Fe(110) on top of ZrO2(−111) (baddeleyite structure) / r2SCAN+rVV10 with HSE06 band edges / Schottky barrier Φn 1.38 eV
AlSb(110)–Ca interface / DFT-r2SCAN / interface energy E_int -1.90 J/m^2
KNb0.25Ta0.75O3/SrSnO3 heterojunction on SrHfO3(001) / a dielectric-dependent hybrid + SOC (remark: this method failed a lab check: barrier for electrons) / conduction-band edge of SrSnO3 above that of KNb0.25Ta0.75O3 0.230 eV
film of hexagonal LiPd(10-10) on tetragonal PbTiO3(100) / r2SCAN+rVV10 / minimum interfacial distance 1.83 angstrom / interface dipole barrier -0.52 eV
CdSe(000-1)–WSi2 interface / r2SCAN with HSE06 band edges (remark: this method failed a lab check: a barrier's change between two contacts on one III–V crystal; this method failed a lab check: a barrier's change between two nitrides or other such compounds on Si or Ge) / Schottky barrier Φn -0.12 eV / Schottky barrier Φp 1.53 eV
c-BN(001)–Al interface / DFT-r2SCAN / interface energy E_int 1.77 J/m^2
β-Ga2O3(100)–TaIr interface / DFT-r2SCAN / interface energy E_int 1.20 J/m^2
crystalline MoRu–amorphous ZrO2 interface, interfacial oxygen 2 nm⁻² / DFT-r2SCAN (remark: a learned potential made the glass; this method failed its lab check) / effective workfunction Φ_eff 4.197 eV
Br in W at 900 K / DFT-r2SCAN / free energy of grain boundary segregation -1.821 eV / segregation energy at the most favourable site -3.204 eV / lattice volume expansion per solute atom 1.502 Å^3
rhombohedral GeSb2Te4(0001) with a cubic MgSe(100) overlayer / r2SCAN+rVV10 with HSE06 band edges / valence-band edge of MgSe above that of GeSb2Te4 -0.84 eV
crystalline TiZrN2–amorphous Al2O3 interface / r2SCAN with HSE06 band edges (remark: a learned potential made the glass; doubtful) / Schottky barrier Φp 5.114 eV
6H-SiC(000-1)–Bi interface / DFT-r2SCAN / interface energy E_int 1.83 J/m^2
film of half-Heusler DyNiSb(110) on tetragonal ZnGeAs2(110) / r2SCAN+rVV10 / ideal work of separation 1.47 J/m^2 / minimum interfacial distance 2.39 angstrom / interface dipole barrier -1.12 eV
crystalline W3Mo on amorphous HfO2 / DFT-r2SCAN (remark: a learned potential made the glass) / workfunction of the detached gate metal 4.691 eV / work of adhesion Wad for rigid separation 2.479 J/m^2
film of bct In(101) on tetragonal Tb2O2Te(101) / r2SCAN+rVV10 (remark: this method failed a lab check: work of separation) / ideal work of separation 0.76 J/m^2
tetragonal AlInAs2(100) [zincblende (110)] with a cubic SrZrO3(110) overlayer / r2SCAN+rVV10 with HSE06 band edges / valence-band edge of SrZrO3 above that of AlInAs2 -3.38 eV / conduction-band edge of SrZrO3 above that of AlInAs2 0.07 eV